Calculated properties

PdSnS(001) surface [P213, no. 198], 6.1 Å film | SCAN+rVV10 | ionization energy: 4.76 eV
Sc4S [R-3m, no. 166] | PET-MAD-S 1.6 (machine-learned potential) | frequency of the lowest Γ-point optical mode (negative values denote imaginary frequencies): 82.18 cm-1
PdFe5Pt [Cm, no. 8] | SCAN+rVV10 (remark: doubtful: it includes the strain energy of another functional's geometry) | formation energy: -0.19 eV per atom
YAu2(001) surface [I4/mmm, no. 139], 17.9 Å film | r2SCAN meta-GGA | workfunction: 4.64 eV
Ir2Bi2TeS [P21, no. 4] | HSE06 hybrid DFT | ΔH_mix relative to IrBiTe (P213) and IrBiS (P213): 61.91 meV/atom
Co3PdN [Pm-3m], In substituting for Pd, 1 in 8 | r2SCAN meta-GGA | mean density of states in a window of roughly ±0.4 eV centred on EF: 0.612 states/eV per atom | electron spin polarization in an energy window around EF: -72.28 % | net spin magnetization integrated over the cell: 42.77 μB | largest atomic spin magnetic moment: 1.774 μB
In3Se2S [P3m1, no. 156], neutral selenium-on-sulfur antisite defect (site 2 of 2), 36-atom cell, from the pure elements | r²SCAN+D3(BJ) | E_f: 0.16 eV
In5GaP4Sb2 [P3m1, no. 156], neutral indium-site vacancy (site 5 of 5), 36-atom cell | DFT-LDA (remark: doubtful: the moment doesn't fit the electron count, so bands are partly filled on this k-mesh) | net spin magnetization integrated over the cell: 0.526 μB | largest atomic spin magnetic moment: 0.090 μB
K3YV2O8 [P-3m1], Cl substituting for O (2-fold site), 4.17% Cl | HSE06 hybrid DFT (remark: doubtful) | calculated maximum bandgap in the neighbourhood of the Fermi energy: 2.923 eV
Pt2Te(10-11) surface [P63/mmc, no. 194], 12.6 Å film | r2SCAN meta-GGA | workfunction: 4.99 eV
Ta2BSe2, tellurium-on-selenium substitution in a sheet, 1 in 14 | r2SCAN meta-GGA | mean density of states in a window of roughly ±0.4 eV centred on EF: 0.316 states/eV per atom
LiScRhSb [F-43m, no. 216], nickel-on-rhodium substitution, 1 in 8 | DFT (PBEsol) | substitution energy: 1.61 eV
TaW2Mo, thin (010)-oriented layer, about 11 Å thick (on the ordered crystal's own axes), with Ti for the outermost Mo | DFT (PBEsol) | workfunction: 4.77 eV
Ca5S4Se(010) surface [C2/m, no. 12], 8.0 Å film | DFT (PBEsol) | ionization energy: 4.50 eV
LaCu2Sb2S2O4 [I4/mmm, no. 139] | DFT-LDA | mean density of states in a window of roughly ±0.4 eV centred on EF: 0.359 states/eV per atom
Sn7ZnO8 [Amm2, no. 38], neutral tin-site vacancy (site 1 of 5), 32-atom cell, from the pure elements | r²SCAN+rVV10 | E_f: 2.23 eV
rutile-type ruthenium oxide | r²SCAN+SOC | mean density of states in a window of roughly ±0.4 eV centred on EF: 0.603 states/eV per atom
Hf2Au8Zn [Immm, no. 71] | PET-OMat-S (machine-learned potential) | frequency of the lowest Γ-point optical mode (negative values denote imaginary frequencies): -39.45 cm-1
GaAl2N3(100) surface [I-4m2, no. 119], 6.3 Å film | HSE06 hybrid DFT | specific surface energy: 2.25 J m⁻²
Pd2AgSn(110) surface [Fm-3m, no. 225], 6.8 Å film | DFT (PBEsol) | mean density of states in a window of roughly ±0.2 eV centred on EF: 0.474 states/eV per atom
NbW3 [Fm-3m, no. 225] | optB86b-vdW (remark: doubtful: it includes the strain energy of another functional's geometry) | formation energy: -0.06 eV per atom
SrNi2Ga2 [I4/mmm, no. 139] | r2SCAN meta-GGA | mean density of states in a window of roughly ±0.2 eV centred on EF: 0.702 states/eV per atom
FeCo4Pd6Cu [Pmm2, no. 25] | MACE-MPA-0 (machine-learned potential) | Hill shear modulus: 78.92 GPa | Hill Young's modulus EH: 205.5 GPa | maximum phonon frequency at Γ (simulation cell): 235.2 cm-1 | VRH Poisson's ratio: 0.302 | polycrystalline P-wave velocity: 5.247 km/s | polycrystalline transverse sound velocity: 2.795 km/s
BiAlO3, thin (100)-oriented layer, about 8 Å thick (on the ordered crystal's own axes), with La for the outermost Bi | HLE17 | calculated smallest valence-to-conduction band gap at the same k-point: 2.548 eV